BiFePbBaO6 [F-43m], non-spin-polarized by DFT (PBEsol) → energy relative to the ferromagnetic start 1110 meV per Fe atom
SrFe2P4O14 [P-1], no spin by DFT (PBEsol) → energy relative to the ferromagnetic start 810.1 meV per Fe atom
FeSnGe [Ima2], non-spin-polarized by PBE+D2 (remark: doubtful: it includes the strain energy of another functional's geometry) → energy relative to the ferromagnetic start 185.2 meV per Fe atom
BiFeO3 [R3c], spins alternating (0001) planes by DFT (r2SCAN) (remark: doubtful: it includes the strain energy of another functional's geometry) → energy relative to the ferromagnetic start -547.5 meV per Fe atom